First-principles data

With PBE0-D3(BJ)//ωB97X-D3(BJ), we obtain for the gas-phase dissociative ionization e⁻ + TiCl3(acac) → TiCl2(acac)⁺ + Cl + 2 e⁻ (acac: acetylacetonato) (remark: not checked against measurements) a thermochemical threshold energy at 0 K of 9.88 eV. Calculations on dissociative ionization of gaseous Ru(CO)₂(PF₃) to Ru(CO)₂⁺ + PF₃ + 2e⁻ by electron impact with B2GP-PLYP-D3(BJ)//ωB97X-D3(BJ) (remark: not checked against measurements) yield a thermochemical threshold energy at 0 K of 9.52 eV. With CCSD(T)//ωB97X-D3(BJ), we obtain for the gas-phase dissociative electron attachment e⁻ + SnI4 → SnI3⁻ + I (remark: not checked against measurements) a thermochemical threshold energy at 0 K of -1.67 eV. Calculations on the ReOCl₂ + O⁺ + 2e⁻ channel in the electron ionization of gas-phase ReO₂Cl₂ with PBE0-D3(BJ)//ωB97X-D3(BJ) (remark: not checked against measurements) yield a thermochemical threshold energy at 0 K of 19.46 eV. With CCSD(T)//ωB97X-D3(BJ), we obtain for dissociative electron capture by gaseous PtOF₂ to give PtF₂⁻ and atomic oxygen (remark: not checked against measurements) a thermochemical threshold energy at 0 K of -0.79 eV. With PBE0-D3(BJ)//ωB97X-D3(BJ), we obtain for the gas-phase ion-pair formation e⁻ + c-C4H6F2 → C4H5F2⁺ (SMILES FC1(F)[CH]CC1) (rearranged) + H⁻ + e⁻ (parent molecule: 1,1-difluorocyclobutane) (remark: not checked against measurements) a thermochemical threshold energy at 0 K of 10.65 eV. Calculations on the gas-phase ion-pair formation e⁻ + SnF3(OH) → SnF2(OH)⁺ + F⁻ + e⁻ with PBE0-D3(BJ)//ωB97X-D3(BJ) (remark: not checked against measurements) yield a thermochemical threshold energy at 0 K of 10.64 eV. With PBE0-D3(BJ)//ωB97X-D3(BJ), we obtain for the gas-phase ion-pair formation e⁻ + InMe2(CH2tBu) → InMe(CH2tBu)⁺ + CH3⁻ + e⁻ (remark: not checked against measurements) a thermochemical threshold energy at 0 K of 8.18 eV. With B2GP-PLYP-D3(BJ)//ωB97X-D3(BJ), we obtain for the gas-phase ion-pair formation e⁻ + BBr3(PMe3) → BBr3⁻ + PMe3⁺ + e⁻ (remark: not checked against measurements) a thermochemical threshold energy at 0 K of 8.45 eV. With B2GP-PLYP-D3(BJ)//ωB97X-D3(BJ), we obtain for electron-impact ion-pair formation from gas-phase MoO₂Cl₂ giving MoO₂Cl⁺ and Cl⁻ (remark: not checked against measurements) a thermochemical threshold energy at 0 K of 9.92 eV. With PBE0-D3(BJ)//ωB97X-D3(BJ), we obtain for the gas-phase dissociative ionization e⁻ + GaMe2(iPr) → GaMe2 + iPr⁺ + 2 e⁻ (remark: not checked against measurements) a thermochemical threshold energy at 0 K of 10.04 eV. Calculations on non-resonant production of the fragment ion pair Au⁻ + CO⁺ by electron impact on gaseous Au(CO) with ωB97M-V//ωB97X-D3(BJ) (remark: not checked against measurements; unsure, as CCSD(T) disagrees) yield a thermochemical threshold energy at 0 K of 12.78 eV. Calculations on the gas-phase dissociative electron attachment e⁻ + MgEt2 → MgEt + C2H5⁻ with PBE0-D3(BJ)//ωB97X-D3(BJ) (remark: not checked against measurements) yield a thermochemical threshold energy at 0 K of 2.54 eV. Calculations on the gas-phase dissociative electron attachment e⁻ + HfCp2F → HfCp2⁻ + F with ωB97M-V//ωB97X-D3(BJ) (remark: not checked against measurements) yield a thermochemical threshold energy at 0 K of 6.79 eV. With r2SCAN-D4//ωB97X-D3(BJ), we obtain for the WH₂ + H⁺ + 2e⁻ channel in the electron ionization of gas-phase WH₃ (remark: not checked against measurements) a thermochemical threshold energy at 0 K of 16.49 eV. Calculations on the gas-phase dissociative ionization e⁻ + Co(acac)3 → Co(acac)2⁺ + acac + 2 e⁻ (acac: acetylacetonato) with B2GP-PLYP-D3(BJ)//ωB97X-D3(BJ) (remark: not checked against measurements) yield a thermochemical threshold energy at 0 K of 9.46 eV.